TASK run on trigonal Ca2SnTe3 (#164), (11-20)-oriented surface, 8.9 Å thick film finished: computed minimum direct band gap = 2.349 eV
DFT-r2SCAN run on hexagonal CsSbSn (#186), (11-20)-oriented surface, 4.5 Å thick film finished: ionization potential = 2.9 eV